Calculated properties

We ran r²SCAN on a neutral oxygen vacancy in Ag₂IrO₄ (C2/m) (O-rich) and found that its E_f is 1.75 eV.

We ran r2SCAN+rVV10 on a neutral silver vacancy in AgIn₃As₂S₂ (P-4m2) (Ag-rich) and found that its E_f is 0.94 eV.

When a neutral selenium vacancy in K₃NaSn₃Se₈ (P4/nbm) (Se-rich) is calculated with r2SCAN+rVV10, the E_f is 1.41 eV.

We ran r2SCAN+rVV10 on a neutral Ru vacancy in K2RuONCl5 (Pnma) (Ru-rich) and found that its E_f is 5.39 eV.

When a neutral O vacancy in Nd2Ir2O7 (Fd-3m) (O-rich) is calculated with r²SCAN, the E_f is 4.18 eV.

When a neutral copper vacancy in Cu₃BS₄ (I-42m) (Cu-rich) is calculated with r²SCAN, the E_f is 1.58 eV.

We ran r²SCAN on a neutral scandium vacancy in Ba₂Sc₂O₅ (Pbam) (Sc-rich) and found that its E_f is 10.99 eV.

We ran r²SCAN on a neutral indium vacancy in MgInCrS₄ (Imma) (In-rich) and found that its E_f is 5.29 eV.